DFT results

Sc$_4$Zr$_4$In in I4/mmm by r²SCAN -> volumetric mass density 5.20 g/cc, E$_{hull}$ (compound itself excluded from the hull) 110 meV/atom, cohesive energy 4.66 eV atom⁻¹, DOS at E$_F$ 1.40 per eV per atom
3C-SiC in F-43m, N on C's site by the study of a defect (r2SCAN+rVV10, against HSE06's band edges) -> energy of formation of the defect with the Fermi energy at the gap centre, in the growth limit that favours it -0.26 eV
LuZr$_2$Pt$_3$Sn$_2$Bi in Imm2 by r²SCAN -> volume per atom 22 Å³ per atom
K2BaSiTe4 in P-421c by r2SCAN+rVV10 -> volume per atom 36 Å³ per atom
(10$\bar{1}$) Al$_5$As$_3$S$_3$ surface in P2$_1$ by r2SCAN+rVV10 -> E$_{vac}$ − E$_{VBM}$ 6.3 eV
CdZn$_2$Sn$_3$N$_6$ in P31m by HSE -> theoretical minimum direct band gap 1.58 eV, theoretical electronic band gap E$_g$ with SOC included 1.36 eV
(110) NiCu$_2$Be$_2$ surface in P4/mbm, spin-restricted by r²SCAN -> surface energy 1.8 J m-2
WMo2Te6 in Cm by r2SCAN+rVV10 -> net magnetic moment μ 0.0 Bohr magnetons per atom
TlAgV$_2$O$_7$ in C2 by HSE -> formation energy per atom -1.7 eV atom⁻¹
Y2Tc3Ga in P63/mmc, (0001) surface by RPBE -> N adsorption energy (RPBE) -1.04 eV, O adsorption energy (RPBE) -0.88 eV, DFT-RPBE ΔΔE_ads(N − O) -0.16 eV
CuInZr2S6 in P21/m, (001) surface, slab: large by the study of adsorption in HSE06+D4 (starting from r2SCAN+rVV10's structures) -> CO adsorption energy (HSE06+D4) -0.94 eV
sodalite-type Sr$_4$Al$_6$WO$_{16}$ in I$\bar{4}$3m by r²SCAN -> formation energy per atom -3.2 eV atom⁻¹
(11$\bar{2}$0) CeNiZn surface in P$\bar{6}$2m by r²SCAN -> surface energy 1.2 J m-2
Ag7MnTiV7O8F32 in P1 by HSEsol -> volumetric mass density 4.41 g/cc, E$_{hull}$ (compound itself excluded from the hull) 25 meV/atom
(100) KPbBiTeO$_6$ surface in P2$_1$, slab: large by the study of adsorption in HSE06 (starting from r2SCAN's structures) (remark: at this coverage) -> E$_{ads}$(H) from HSE06 -0.26 eV
Hf$_2$ZrGe$_3$Sb$_2$Te in Pnma by r2SCAN+rVV10 -> elongation of the equilibrium morphology 1.05, ECS flatness 1.04, fraction of the Wulff shape covered by the predominant {hkl} family 33 %, average surface energy of the equilibrium crystal shape 1.29 J m-2, formation energy ΔE$_f$ for a 5 nm crystallite -0.416 eV atom⁻¹, Wulff crystal sphericity 0.95
Mg$_2$TlSn$_2$As$_5$ in P1 by r2SCAN+rVV10 -> net magnetic moment μ 0.0 Bohr magnetons per atom
AlTe in P63/mmc by an optimally tuned hybrid (PBE-based) -> tuned short-range Hartree–Fock exchange fraction 35.3 %, ⟨r²⟩ − ⟨r⟩² of the Wannier function used for tuning 3.11 Å²
CsAc$_3$Sb$_2$Te$_2$ in R$\bar{3}$m by r2SCAN+rVV10 -> formation energy per atom -1.6 eV atom⁻¹
Y2Hf2N3 in C2/m by r²SCAN -> volume per atom 15 Å³ per atom
Fe2VO4(AsO4) in Amm2 by r2SCAN+U -> theoretical minimum direct band gap 2.56 eV
Rb$_2$SrCa$_6$ in P$\bar{3}$m1 by HSE -> theoretical electronic band gap 0.0 eV
WAl4Si2 in Cmcm by GGA-PBEsol -> volume per atom 16 Å³ per atom
Ag$_4$TeO$_5$ in C2/c, neutral oxygen-site vacancy, O-rich regime by r²SCAN -> formation energy 1.4 eV